DFT results

BaPtIn5 (P4/mmm), neutral Pt-on-In antisite (3-fold site), 28-atom cell, from the pure elements | PET-MAD-S 1.6 (machine-learned potential) | formation energy E_f 0.46 eV
Hf2Ti2S5Se3 (Pm), neutral S vacancy (site 4 of 5), 24-atom cell, from the pure elements | SevenNet-0+D3(BJ) (machine-learned potential) | formation energy E_f 2.97 eV
Mg14ZnGa (#187), neutral zinc interstitial, 48-atom cell, from the pure elements | r2SCAN (remark: doubtful) | formation energy E_f 0.84 eV
ScHf5Si4 (P4/m), neutral Si vacancy, 40-atom cell, from the pure elements | mBEEF (remark: doubtful: it includes the strain energy of another functional's geometry) | formation energy E_f 3.29 eV
Hf5TaRu6 (#71), neutral ruthenium on the hafnium site (site 2 of 3), 24-atom cell, from the pure elements | HSE06 (remark: doubtful: it includes the strain energy of another functional's geometry) | formation energy E_f 2.94 eV
Cd5ZnS5Se (#8), neutral interstitial lithium, 36-atom cell, from the pure elements | HSE06 (remark: doubtful: it includes the strain energy of another functional's geometry) | formation energy E_f 0.41 eV
NaTlSbCl6 (#149), neutral thallium interstitial, 27-atom cell, from the pure elements | PBEsol | formation energy E_f -1.74 eV
ZrIrAs (#44), neutral zirconium on the arsenic site, 24-atom cell, from the pure elements | MACE-MPA-0 (machine-learned potential) | formation energy E_f 1.00 eV
YFePdSi2 (#119), neutral iron interstitial, 25-atom cell, from the pure elements | MACE-MPA-0 (machine-learned potential) | formation energy E_f 2.34 eV
Y2Au2In (#127), neutral yttrium interstitial, 30-atom cell, from the pure elements | GAM (remark: doubtful: it includes the strain energy of another functional's geometry) | formation energy E_f 1.13 eV
SnHgSe2 (#160), neutral tin on the mercury site, 28-atom cell, from the pure elements | r²SCAN+D3(BJ) | formation energy E_f -1.54 eV
Pt3Cu4 (R3), neutral B interstitial, 28-atom cell, Pt-rich | HSE06 (remark: doubtful: it includes the strain energy of another functional's geometry) | formation energy E_f 0.23 eV
Sc5Pd4Zn (#123), neutral zinc vacancy, 40-atom cell, from the pure elements | r2SCAN | formation energy E_f 1.46 eV
Mg9LaRh3 (#2), neutral rhodium on the magnesium site (next to 8 Mg and 2 Rh), 26-atom cell, from the pure elements | rev-vdW-DF2 (remark: doubtful: it includes the strain energy of another functional's geometry) | formation energy E_f -0.72 eV
Ru3CuAl4 (Pmmm), neutral Al-on-Ru antisite (8-fold site), 32-atom cell, from the pure elements | r2SCAN | formation energy E_f 1.32 eV
Y3TiGa12 (#123), neutral interstitial nitrogen, 32-atom cell, from the pure elements | PBEsol | formation energy E_f 0.49 eV
MgMn2Te4 (#141), neutral magnesium vacancy, 28-atom cell, from the pure elements | r2SCAN | formation energy E_f 2.15 eV
GaAl3Sb4 (#156), neutral antimony vacancy (site 1 of 4), 32-atom cell, from the pure elements | PBEsol | formation energy E_f 3.17 eV
BaCu2GaSe4 (#121), neutral gallium on the selenium site, 32-atom cell, from the pure elements | PBEsol | formation energy E_f 1.65 eV
Hf2TaSe3Te3 (#156), neutral tellurium vacancy (site 1 of 3), 36-atom cell, from the pure elements | rVV10 | formation energy E_f 2.82 eV
Ag3AsSe4 (#215), neutral silver on the selenium site, 32-atom cell, from the pure elements | r2SCAN | formation energy E_f 0.99 eV
BaSrZnAs2 (#36), neutral arsenic vacancy (8-fold site), 30-atom cell, from the pure elements | HSE06 (remark: doubtful: it includes the strain energy of another functional's geometry) | formation energy E_f 3.42 eV
In7PAsSb5 (#1), neutral arsenic on the antimony site (site 3 of 5), 28-atom cell, from the pure elements | HSE06 (remark: doubtful: it includes the strain energy of another functional's geometry) | formation energy E_f -0.15 eV
Cd7ZnSe5Te3 (#156), neutral cadmium vacancy (site 5 of 7), 48-atom cell, from the pure elements | MACE-MPA-0+D3(BJ) (machine-learned potential) | formation energy E_f 2.15 eV